Computed values

We ran PBEsol on r²SCAN+rVV10 geometries on a free-standing (001) slab of monoclinic (P21/c) ZrO2 with 6 cation layers (2 O adsorbed as peroxide per 27 Å² cell on each surface) (remark: not checked against measurements) and found that its E_surf (mean of both faces, relative to the crystal and free O2 at 0 K) is 1.72 J m-2, its E_rel w.r.t. monoclinic P21/c bulk and O2(g) at 0 K is 480.9 meV per cation, its E_ads per O bound as peroxide (vs. bare film + O2, negative if favorable) is 0.147 eV and its magnitude of the vacuum-level step across the film is 0.00 eV.

When an isolated slab with 8 metal-atom layers built from bulk P42/nmc HfO2 in the (112) orientation (indexing cell: 3.6 × 3.6 × 5.2 Å, supercell: 2×1, surfaces: bare) is calculated with one-shot HSE06 on r²SCAN+rVV10 orbitals and geometries (remark: not checked against measurements; it may have no barrier to the lower form; only metastable), the E_surf (mean of both faces) is 1.65 J m-2 and the excess energy over the monoclinic bulk crystal (space group P21/c) is 623.9 meV per cation.

When an antipolar Pbca Hf0.5Zr0.5O2 (100) slab in vacuum (7 cation layers) (Miller indices referred to a 10.0 × 5.2 × 5.1 Å cell, alternating Hf and Zr planes, clean surface) is calculated with LDA on r²SCAN+rVV10 geometries (remark: not checked against measurements), the E_surf (mean of both faces) is 2.22 J m-2, the excess energy over the monoclinic bulk crystal (space group P21/c) is 552.1 meV per cation, the ΔE_bulk of the parent phase relative to the m-phase (P21/c) is 26.8 meV per cation and the magnitude of the vacuum-level step across the film is 0.15 eV.